DFT results

According to r2SCAN, monoclinic La2GeS5 in P21/c, no. 14 has a net magnetization of 0.0 μB per atom.

According to r2SCAN+U, rhombohedral Mn2GaSbO6 in R3, no. 146 has a net magnetization of 0.0 μB per atom.

According to r2SCAN, Ni4AlGe3 in Cm has a net magnetization of 0.0 μB per atom.

According to HSE06, monoclinic BaNb3O7N in Cm, no. 8 has a net magnetization of 0.0 μB per atom.

At the r2SCANh level, trigonal CaCu2S2 in P-3m1, no. 164 shows a net magnetization of 0.0 μB per atom.

At the r2SCAN level, delafossite LuAgO2 in R-3m, no. 166 shows a net magnetization of 0.0 μB per atom.

At the r2SCAN+U level, monoclinic Mn5V4O12 in C2/c, no. 15 shows a net magnetization of 0.1 μB per atom.

According to r2SCAN, rhombohedral Ti3VC4 in R-3m, no. 166 has a net magnetization of 0.0 μB per atom.